DFT results

RhNiSr$_2$ (space group R3m) by r²SCAN (remark: the magnetic order is undecided) → net magnetic moment μ 0.00 μB per atom